Simulation summary

We ran B3LYP-D4/C-PCM on the second transition state in the aqueous cleavage of the W-O bond of WO2(OH)-OWO2OH (a cluster model of WO3) by H3PO4 (3 further explicit waters, etchant at 1 mol/L, a path on which the metal first binds the new group; at this point: W-O breaks) and found that its W-O distance (bond to the leaving group) is 3.243 Å and its magnitude of the imaginary frequency is 56 cm-1.